Simulation summary

## chalcopyrite AISe [I-42d, No. 122], (110) slab, 4.4 Å slab
PBEsol+D3(BJ) results
conduction band minimum below the vacuum level: 4.18 eV

## B3 aluminum monophosphide, (110) slab, 9.7 Å slab
PBEsol+D3(BJ) results
conduction band minimum below the vacuum level: 5.02 eV

## HfPtSi [Pnma], (010) surface, 5.8 Å film
DFT-LDA results
electron work function: 4.79 eV

## Ge1 Si1 Ti1 [C2/m, No. 12], (100) slab, 6.9 Å slab
r2SCAN meta-GGA results
remark: doubtful: it includes the strain energy of another functional's geometry
surface energy: 1.47 J m⁻²

## Cd1 Pb1 [R-3m, No. 166]
DFT (PBEsol) results
lattice constant a: 3.381 Å
c: 15.87 Å
density ρ: 10.14 g cm⁻³
mean nearest-neighbour distance: 3.287 Å
minimum distance between any two atoms: 3.287 Å

## Ga2O3, (100) film, about 12 Å thick, with Al for the outermost Ga
DFT (PBE) results
conduction band minimum below the vacuum level: 4.36 eV

## B20 AuBe, (001) slab, 11.6 Å slab
PBEsol+D3(BJ) results
remark: doubtful: it includes the strain energy of another functional's geometry
surface energy: 2.30 J m⁻²

## Al1 Au1 Mn2 [Pmmm, No. 47], (110) slab, 4.5 Å slab
DFT (PBEsol) results
magnetic moment per atom: 1.83 μB per atom

## TiSi2, (001) film, about 11 Å thick, with Zr for the outermost Ti
DFT-LDA results
electron work function: 3.56 eV

## Al2 As1 Sb1 [P3m1, No. 156]
DFT (PBEsol) results
computed electronic band gap: 0.23 eV

## tantalum disulphide [R-3m, No. 166]
PBE+D3(BJ) results
lattice constant a: 3.328 Å
c: 17.83 Å
density ρ: 7.136 g cm⁻³
mean nearest-neighbour distance: 2.466 Å
mean layer spacing: 5.944 Å
experimental value: TaS2 (hexagonal): density = 6.86 g/cm³ (298 K)

## C1 Hf5 N2 P2 [Cm, No. 8]
r2SCAN meta-GGA results
E_form: -1.37 eV atom⁻¹

## Ga1 N3 Sc1 Y1 [P3m1, No. 156], neutral vacant nitrogen site (Va_N) (next to 3 Sc and 3 Y), 24-atom host supercell, chemical potentials taken from the elemental phases
DFT (PBEsol) results
formation energy E_f: 4.19 eV

## indium monoantimonide, (100) slab, t ≈ 12 Å, outermost Sb atoms replaced with N
DFT (PBEsol) results
mean nearest-neighbour distance: 2.540 Å
distance between the outermost atomic planes: 7.146 Å
distance from a substituted site to the nearest host atom in the film: 2.041 Å

## P2 Ru2 Y1 [I4/mmm, No. 139], (100) slab, 6.0 Å slab
AM05 results
remark: doubtful: it includes the strain energy of another functional's geometry
surface energy: 2.25 J m⁻²

## Al1 In1 Sb2 [R3m, No. 160], (11-20) slab, 9.1 Å slab
HSE06@PBE results
conduction band minimum below the vacuum level: 3.65 eV

## Pt3 W1 [I4/mmm, No. 139], (100) slab, 9.8 Å slab
EAM (force field) results
surface energy: 2.18 J m⁻²

## Cd1 S1 Se1 Zn1 [Pmm2, No. 25], sulfur-site phosphorus (P_S), 1/8 substitution
DFT (PBEsol) results
remark: doubtful
energy of substitution: 2.16 eV

## Ge1 Li2 S4 Sr1 [I-42m, No. 121]
r2SCAN meta-GGA results
G_VRH: 25.36 GPa
isotropic Young's modulus in the Voigt–Reuss–Hill (VRH) scheme: 63.99 GPa
c11: 87.61 GPa
c12: 28.16 GPa
c13: 30.39 GPa
c33: 56.86 GPa

## Ru1 Se1 Te1 [Pmn21, No. 31]
DFT (PBE) results
computed electronic band gap: 0.43 eV

## tantalum(III) nitride [P-6m2, No. 187], tantalum-site niobium (Nb_Ta), -2.4% biaxial strain in the (0001) plane, 1/18 doping
r2SCAN+SOC results
energy of substitution: 0.01 eV

## ZrTiN2 [R-3m], neutral Zr-on-Ti antisite, 28-atom cell, from the pure elements
DFT (PBEsol) results
formation energy E_f: 0.12 eV

## α-dirhodium trioxide, (0001) slab, 18.7 Å slab
DFT (PBEsol) results
computed electronic band gap: 0.41 eV
experimental value: bulk Rh2O3 (I, R-3c): band gap = 1.4 eV

## elemental manganese [Fm-3m, No. 225], neutral manganese vacancy (Va_Mn), 27-atom host supercell, chemical potentials taken from the elemental phases
SevenNet-l3i5 (machine-learned potential) results
formation energy E_f: 1.10 eV

## CsI [Fm-3m], neutral Cs vacancy, 32-atom cell
DFT (PBEsol) results
total spin magnetic moment of the cell: 0.977 Bohr magnetons
largest atomic spin magnetic moment: 0.076 Bohr magnetons

## Al1 N2 Sc1 [I41/amd, No. 141]
DFT (PBEsol) results
lattice constant a: 4.355 Å
c: 8.352 Å
density ρ: 4.191 g cm⁻³
mean nearest-neighbour distance: 2.037 Å
minimum distance between any two atoms: 1.990 Å

## Al2 Nb1 Ni1 [I-4m2, No. 119], (100) slab, 7.5 Å slab
DFT (PBE) results
electron work function: 3.99 eV

## RuIr, (110) film, about 8 Å thick ({100} on the underlying cubic axes), with Ni for the outermost Ir
DFT-LDA results
DOS within ~0.2 eV of EF: 1.429 states/eV per atom

## Lu2TaNbO8 [Immm]
DFT (PBE) results
remark: doubtful: it includes the strain energy of another functional's geometry
formation energy referenced to the Cmmm phases of LuTaO4 and LuNbO4: -0.447 meV per atom

## Ge1 Si3 W2 [Amm2, No. 38], (010) slab, 4.6 Å slab
DFT (PBE) results
electron work function: 4.62 eV

## Mo1 S1 Te1 [Cm, No. 8], two-dimensional crystal, 1L
PBE+D3(BJ) results
computed smallest direct gap: 1.259 eV

## chalcopyrite copper indium disulfide [I-42d, No. 122], (110) slab, 7.8 Å slab
r2SCAN meta-GGA results
ionization potential (IP): 5.20 eV
experimental value: CuInS2 (I-42d): ionisation energy = 5.05 eV